Computed values

When Al4Pt2MoW (Pmmm) is calculated with DFT-PBEsol, the volume is 14.8 Å³ per atom. When MnNa3H6 (R-3) ((11-20) in-plane biaxial strain of -2.4%) is calculated with HSEsol, the volume is 10.2 Å³ per atom. When MgHg3S3Te (Pmn21) is calculated with DFT-HSE06, the volume is 27.3 Å³ per atom. We ran PET-OMat-S (machine-learned potential) on Li2NaSb (Fm-3m) and found that its volume is 19.9 Å³ per atom. We ran DFT-r2SCAN on Al3CuNiCo (P3m1) ((11-20) in-plane biaxial strain of +1.6%) and found that its volume is 12.2 Å³ per atom. We ran GFN1-xTB (tight binding) on SnSiGe2 (Fmm2) ((010) in-plane biaxial strain of +4.5%) and found that its volume is 27.4 Å³ per atom. We ran DFT (LDA) on Cu4SrSb2 (R-3m) and found that its volume is 18.2 Å³ per atom. When zinc indium telluride (ZnIn2Te4) (R3m) is calculated with r2SCAN+D3(BJ), the volume is 32.7 Å³ per atom.